Computed values

At the HSE06 on r2SCAN geometries level, an O atom (of a hydroxyl; neighbours Zn at 2.00 Å (which has 5 O), Ga at 2.05 Å (6 O), In at 2.25 Å (6 O); H at 0.975 Å; 0.97 Å from the defect) at interstitial H (charge -1; as a hydroxyl; nearest metals Zn at 2.5 Å, Ga at 2.8 Å, In at 2.9 Å, Zn at 3.0 Å and Ga at 3.1 Å) in amorphous InGaZnO4 (cooled at 270 K/ps) (remark: such values missed their lab check; a learned potential made the glass; metals trap two of the electrons, and in HSE06 such forms are almost never as stable as charge +1; includes a lasting rearrangement of the glass) shows a ¹⁷O quadrupolar coupling constant C_Q of -6.65 MHz and a quadrupolar asymmetry of 0.13.